Computed values

Formula  Space group  Theory  E_form [eV per atom]  observed
orthorhombic TiVCo  #63  DFT (r2SCAN)  -0.23  -
orthorhombic La₂Pt₄Ga₅  #69  DFT (r2SCAN)  -0.94  -
monoclinic Cs₄NpCl₇  #12  r2SCAN+rVV10  -2.36  -
La3CoBi  Pm-3m  r2SCAN+rVV10  -0.52  -
hexagonal Ti₅Sn₃As  #193  DFT (r2SCAN)  -0.59  -
monoclinic AuSe₂O₅  #15  r2SCAN+rVV10  -0.56  -
monoclinic C₄H₁₂N₂O₁₀P₂V₂  #14  r2SCAN+U+rVV10  -1.22  -
Ta4Fe2N  Fd-3m  DFT (r2SCAN)  -0.53  -
tetragonal Pt₃CuAl₂  #123  DFT (r2SCAN)  -0.81  -
monoclinic CsTlHgBr₄  #11  r2SCAN+rVV10  -1.10  -
trigonal SrMgAu₂Al₂  #164  DFT (r2SCAN)  -0.64  -
orthorhombic Sc₂Ni₃Ge₅  #36  DFT (r2SCAN)  -0.52  -
alpha-Co₃Sn₂  -  DFT (r2SCAN)  0.10  Co3Sn2 (NiAs type, P63/mmc): formation enthalpy -56.4 kJ/mol (298 K)
Zr4CoAg  P4/mcc  DFT (r2SCAN)  -0.09  -
tetragonal La₈Sn₅Te  #82  DFT (r2SCAN)  -1.03  -
monoclinic Er₂Te₄O₁₁  #15  DFT (r2SCAN)  -2.02  -
cubic Cs₂HgGeCl₆  #225  r2SCAN+rVV10  -1.54  -
C5H5CoN5O3  P-1  r2SCAN+rVV10  -0.28  -
tetragonal ScCrPt₄Ga₂  #123  DFT (r2SCAN)  -0.81  -
NaAgCeCl6  P-31c  r2SCAN+rVV10  -1.90  -
monoclinic Fe₂PS₃  #6  DFT (r2SCAN)  -0.48  -
monoclinic BaAuF₆  #12  DFT (r2SCAN)  -2.22  -
cubic Ag₆Cu₆Sb₄SeS₁₂  #217  DFT (r2SCAN)  -0.26  -
Ba6Pd2PtAg  R3  DFT (r2SCAN)  -0.47  -